| formula | space group | functional | result |
|---|---|---|---|
| monoclinic Al2In5Sc4 | P2/m | DFT (r2SCAN) | average Sc Bader charge 1.33 e; average In Bader charge -0.79 e; average Al Bader charge -0.70 e |
| Ba3ScIr2O9 | P-3m1 | DFT (r2SCAN) | resistivity–mean free path product along the worst axis 77.7 ×10⁻¹⁶ Ω m²; transport spin polarisation -100 % |